Calculations on HfCl4 adsorbed on a full inhibitor layer of aniline (bound by aniline → C6H6N* + ½ H2; 2.7 per nm²) on bare W(110) (1.48 nm² cell) with transition-state theory on r²SCAN+rVV10 (remark: not checked against measurements; with estimated vibrations) yield a kB T² d ln k_des/dT for molecular desorption at 250 °C of 0.70 eV, a log10 of the prefactor of molecular desorption in s⁻¹ at 250 °C of 18.3, a log10 of the rate constant for non-dissociative desorption in s⁻¹ at 150 °C of 9.9, a log10 of the rate constant for non-dissociative desorption in s⁻¹ at 250 °C of 11.5 and a log10 of the rate constant for non-dissociative desorption in s⁻¹ at 350 °C of 12.6.
With transition-state theory on HSE06-D3(BJ)//r²SCAN+rVV10, we obtain for the reaction Ru(tmm)(CO)3 → Ru(tmm)(CO)2* + CO (Ru(tmm)(CO)3 = tricarbonyl(trimethylenemethane)ruthenium) at a full inhibitor layer of 1,3-diisopropylimidazol-2-ylidene (bound by IiPr + H* → C9H17N2*; 0.7 per nm²) on methylated amorphous SiO2 as a model for SiOCH, with 2.8 Si–CH3 nm⁻² and 1.4 OH nm⁻² (1.45 nm² cell, gas at 10 Pa) (remark: not checked against measurements; from a constrained structure, not a true saddle; one patch of a glass that a learned potential made; the slab may have a lower form; with estimated vibrations) a log10 of the forward rate constant from the adsorbed state (s⁻¹) at 250 °C of -13.9.
Calculations on the reaction Mo(CO)6 → Mo(CO)5* + CO* at a full inhibitor layer of methanethiol (bound by MeSH → CH3S* + ½ H2; 6.2 per nm²), less one molecule per cell, on TiN(100) (clean surface) (1.78 nm² cell, gas at 10 Pa) with transition-state theory on rev-vdW-DF2//r²SCAN+rVV10 (remark: not checked against measurements; with estimated vibrations) yield a log10 of the forward rate constant from the adsorbed state (s⁻¹) at 250 °C of -4.7.
Calculations on the reaction HfCl4 → HfCl3* + Cl* at a full inhibitor layer of butanoic acid (bound by nPrCOOH → C4H7O2* + ½ H2; 6.1 per nm²), less one molecule per cell, on clean Cu(111) (1.48 nm² cell, gas at 10 Pa) with transition-state theory on optB88-vdW//r²SCAN+rVV10 (remark: not checked against measurements; from a constrained structure, not a true saddle; the inhibitors move aside, over an unknown barrier; the top may be a constrained point on the way into the layer; with estimated vibrations) yield a log10 of the net rate per site in s⁻¹ at 150 °C, ignoring competing reactions of -6.4, a log10 of the net rate per site in s⁻¹ at 250 °C, ignoring competing reactions of -5.3 and a log10 of the net rate per site in s⁻¹ at 350 °C, ignoring competing reactions of -4.5.